First-principles data

## MgTa (space group P4/nmm, no. 129)
r²SCAN results
volumetric mass density: 8.37 g/cc
energy above the convex hull of competing phases: 41 meV/atom
cohesive energy: 4.80 eV atom⁻¹
electronic DOS g(EF): 0.78 per eV per atom

## Sr2TeO5 (space group Pnma)
r²SCAN results
volumetric mass density: 5.36 g/cc
energy above the convex hull of competing phases: 3 meV/atom
cohesive energy: 4.84 eV atom⁻¹